LAK on r2SCAN geometries gives an O atom (bonded to 1 In, 1 Ga and 1 Zn; 3.44 Å from the defect) at interstitial H (charge +1; as a hydroxyl; nearest metals Ga at 2.4 Å, In at 2.7 Å, Zn at 2.9 Å, In at 2.9 Å and Zn at 3.2 Å) in amorphous InGaZnO4 with a low mass density of 4.75 g cm⁻³ (remark: such values missed their lab check; a learned potential made the glass) a ¹⁷O quadrupolar coupling constant C_Q of 5.25 MHz.